Calculations on the rupture of the Si–N bond of Si(NH2)2(OH)-NHSiH3 (a molecular model of silicon nitride) by the OH⁻ anion together with the N(CH3)4⁺ cation in water (3 further explicit waters, etchant at 1 mol/L, its parts already together, an alternative to the lowest path found, associative path) with LC-ωPBE-D3(BJ)/SMD//B3LYP-D4 (remark: this method missed its lab check; ωB97M-V's Si-N barriers are far below those from measured etch rates) yield a Δ‡G at 25 °C (greatest increase from the reactants or any preceding local minimum) of 64.0 kJ/mol.